First-principles data

Compound & Case & Theory & Remark & Zn 2p XPS binding energy shift vs. the mean over Zn atoms in the defect-free film [eV] \\
\hline
amorphous ternary oxide containing gallium and zinc in a mole ratio of 1 to 2 & Zn atom (with a share of the trapped electrons; neighbours O at 2.02, 2.03 and 2.16 Å; nearest metal Zn at 2.34 Å; 2.7 Å from the defect) at interstitial H (charge -1; as a hydroxyl; nearest metals Zn at 2.4 Å, Zn at 2.4 Å, Zn at 2.4 Å, Zn at 2.7 Å and Ga at 2.9 Å) & r2SCAN ΔSCF & not checked against measurements; a learned potential made the glass; it may ionize in a larger cell; metals trap two of the electrons, and in HSE06 such forms are almost never as stable as charge +1; includes a lasting rearrangement of the glass; without the cell's charged background, about 0.2 eV higher per unit of positive charge & -0.32 \\
amorphous ternary oxide containing indium and zinc in a mole ratio of 2 to 1 & Zn atom (neighbours O at 2.00, 2.03, 2.10 and 2.13 Å; H at 1.91 Å; nearest metal In at 2.97 Å; 1.91 Å from the defect) at interstitial H (charge -1; as H on metal; nearest metals Zn at 1.9 Å, In at 2.0 Å, Zn at 2.1 Å, Zn at 2.8 Å and In at 3.3 Å) & r2SCAN ΔSCF & not checked against measurements; a learned potential made the glass; usually not the lowest form at this charge; without the cell's charged background, about 0.2 eV higher per unit of positive charge & -0.09 \\
amorphous ternary oxide containing indium and zinc in a mole ratio of 1 to 2 & Zn atom (with a share of the trapped electrons; neighbours O at 1.92 and 1.94 Å; nearest metal In at 2.69 Å; 1.75 Å from the defect) at an O vacancy (charge 0; the missing O was bonded to 1 In and 3 Zn; nearest metals Zn at 1.7 Å, In at 2.4 Å, Zn at 2.4 Å, Zn at 2.7 Å and Zn at 3.0 Å) & HSE06 ΔSCF on r2SCAN geometries & not checked against measurements; a learned potential made the glass & 0.46 \\
amorphous ternary oxide containing gallium and zinc in a mole ratio of 5 to 1 & Zn atom (neighbours O at 1.95, 2.13, 2.26, 2.28, 2.32 and 2.39 Å; nearest metal Ga at 3.11 Å), defect-free, quenched sample 5 & r2SCAN ΔSCF & not checked against measurements; a learned potential made the glass & 0.10 \\
amorphous InGaZnO_x (In/Ga/Zn molar ratio 1/3/6) & Zn atom (neighbours O at 1.96, 1.98, 2.07 and 2.24 Å; H at 1.68 Å; nearest metal Zn at 2.74 Å; 1.68 Å from the defect) at two interstitial H from a split H2 (charge 0; as one H on metal and a hydroxyl; the metals nearest to either H are Zn at 1.7 Å, Zn at 1.8 Å, Ga at 2.3 Å, Zn at 2.5 Å and In at 2.7 Å) & LAK ΔSCF on r2SCAN geometries & not checked against measurements; a learned potential made the glass & -0.08 \\
amorphous In-Ga-Zn oxide (In:Ga:Zn = 1:2:1) & Zn atom (with a share of the trapped electrons; neighbours O at 2.06 and 2.06 Å; nearest metal Ga at 2.95 Å; 4.62 Å from the defect) at an O vacancy holding one H (charge -1; as H on metal; the missing O was bonded to 2 In, 1 Ga and 1 Zn; nearest metals Zn at 1.9 Å, In at 2.3 Å, In at 2.3 Å, Ga at 2.5 Å and In at 3.4 Å) & HSE06 ΔSCF on r2SCAN geometries & not checked against measurements; a learned potential made the glass; it may ionize in a larger cell; metals trap two of the electrons, and in HSE06 such forms are almost never as stable as charge +1; without the cell's charged background, about 0.2 eV higher per unit of positive charge & -0.25 \\
amorphous In-Zn oxide (In:Zn = 1:5) & Zn atom (with a share of the trapped electrons; neighbours O at 1.95, 1.95 and 2.03 Å; nearest metal Zn at 2.69 Å; 2.57 Å from the defect) at interstitial H (charge -1; as a hydroxyl; nearest metals Zn at 2.4 Å, Zn at 2.6 Å, Zn at 2.7 Å, Zn at 2.9 Å and Zn at 3.0 Å) & r2SCAN ΔSCF & not checked against measurements; a learned potential made the glass; it may ionize in a larger cell; metals trap two of the electrons, and in HSE06 such forms are almost never as stable as charge +1; without the cell's charged background, about 0.2 eV higher per unit of positive charge & -0.31 \\
amorphous ternary oxide containing indium and zinc in a mole ratio of 1 to 1 & Zn atom (neighbours O at 1.82, 1.86 and 2.00 Å; nearest metal Zn at 2.81 Å; 2.62 Å from the defect) at an O vacancy (charge +2; the missing O was bonded to 1 In and 3 Zn; nearest metals In at 1.9 Å, Zn at 2.2 Å, Zn at 2.6 Å, Zn at 3.0 Å and Zn at 3.3 Å) & r2SCAN ΔSCF & not checked against measurements; a learned potential made the glass; includes a lasting rearrangement of the glass; without the cell's charged background, about 0.2 eV higher per unit of positive charge & 0.60 \\
amorphous ternary oxide containing gallium and zinc in a mole ratio of 1 to 5 & Zn atom (with a share of the trapped electrons; neighbours O at 2.02, 2.03 and 2.11 Å; nearest metal Zn at 2.51 Å; 1.54 Å from the defect) at an O vacancy (charge 0; the missing O was bonded to 1 Ga and 3 Zn; nearest metals Zn at 1.5 Å, Zn at 1.6 Å, Zn at 1.6 Å, Ga at 2.6 Å and Zn at 3.2 Å) & r2SCAN ΔSCF & not checked against measurements; a learned potential made the glass & 0.00 \\
amorphous InGaZnO_x (In/Ga/Zn molar ratio 1/1/2) & Zn atom (neighbours O at 1.88, 1.89 and 1.95 Å; nearest metal In at 2.95 Å; 2.12 Å from the defect) at an O vacancy (charge +2; the missing O was bonded to 1 Ga and 3 Zn; nearest metals Zn at 2.1 Å, Zn at 2.3 Å, Ga at 2.9 Å, Zn at 2.9 Å and Zn at 3.4 Å) & HSE06 ΔSCF on r2SCAN geometries & not checked against measurements; a learned potential made the glass; without the cell's charged background, about 0.2 eV higher per unit of positive charge & 0.72 \\